Within PBE+D3(BJ), Au1 Br4 Sc1 (space group C2/m) is found to have a theoretical density of 5.305 g/cc, an average distance from each atom to its closest neighbor of 2.682 Å, an a of 12.54 Å, a cell length b of 3.889 Å, a lattice parameter c of 7.249 Å and a lattice angle β of the conventional cell of 96.17 degrees.